First-principles data

triclinic HfZrPdS$_6$ (space group No. 1); r2SCAN+D3(BJ); volume 20.5 Å³ per atom